DFT results

At the CHGNet 0.3.0 (machine-learned potential) level, AgKBr2 (space group P-3m1, trigonal) ((0001) plane strained biaxially by +0.75%) shows an energy relative to the unstrained cell of 0.235 meV/atom and a mean in-plane stress, positive in tension of 0.164 GPa.
At the PBE+D3 level, ordered HgSe0.25Te0.75 (space group P-43m, cubic) (uniaxial [111] strain of -3.6%) shows an energy relative to the unstrained cell of 4.392 meV/atom and a uniaxial stress, positive in tension of -1.184 GPa.
According to DFT (r2SCAN), Hg5CdS6 (space group Pm, monoclinic) ((001) biaxial strain, ε_∥ = -2.25%, ε_⊥ = 0) (remark: doubtful: it includes the strain energy of another functional's geometry) has an energy relative to the unstrained cell of -2.157 meV/atom.
According to DFT-PBE, Al3AsSb2 (space group P3m1, trigonal) ((11-20) biaxial strain, ε_∥ = +3%, ε_⊥ = 0) has an energy relative to the unstrained cell of 19.18 meV/atom and a mean in-plane stress, positive in tension of 3.446 GPa.
At the PET-OMAD-S (machine-learned potential) level, PbGeSSe (space group Pmn21, orthorhombic) (shear strain of +3% between the [001] and [100] directions) shows an energy relative to the unstrained cell of 3.493 meV/atom and a shear stress of 1.552 GPa.
According to MACE-MPA-0 (machine-learned potential), TiAl2Ba3O8 (space group Cm, monoclinic) ((001) plane strained biaxially by +0.5%) has an energy relative to the unstrained cell of 0.280 meV/atom and a mean in-plane stress, positive in tension of 0.570 GPa.
According to DFT (r2SCAN), Ba2TiSnO6 (space group Pmm2) (+1.6% uniaxial strain along [001]) has an energy relative to the unstrained cell of 1.564 meV/atom and a uniaxial stress, positive in tension of 2.528 GPa.
At the PET-OMAD-S+D3(BJ) (machine-learned potential) level, In6PAs4Sb (space group Pm, monoclinic) ((001) plane strained biaxially by -2%) shows an energy relative to the unstrained cell of 7.804 meV/atom and a mean in-plane stress, positive in tension of -2.302 GPa.
According to PET-OMat-S (machine-learned potential), Al2YSi2 (space group P-3m1, trigonal) (uniaxial [1-100] strain of +2.4%) has an energy relative to the unstrained cell of 3.306 meV/atom and a uniaxial stress, positive in tension of 2.182 GPa.
According to DFT-PBEsol, ordered Hg0.8Zn0.2Se (space group R3m, rhombohedral) ((0001) plane strained biaxially by +0.5%) has an energy relative to the unstrained cell of 0.332 meV/atom and a mean in-plane stress, positive in tension of 0.421 GPa.
According to MACE-MPA-0 (machine-learned potential), delafossite TaAgN2 ((0001) plane strained biaxially by -1%) has an energy relative to the unstrained cell of 3.282 meV/atom and a mean in-plane stress, positive in tension of -3.871 GPa.
According to DFT (r2SCAN), Sn2Ge3Si3 (space group Pm) (+2.4% biaxial strain in the (001) plane, other dimensions held) has an energy relative to the unstrained cell of 13.91 meV/atom and a mean in-plane stress, positive in tension of 3.679 GPa.